* NiAgAl [Cmcm, No. 63]: AM05 mean atomic volume 13.8 Å^3/atom
* SrTa2SO5 [Cm, No. 8]: DFT (r2SCAN) mean atomic volume 15.9 Å^3/atom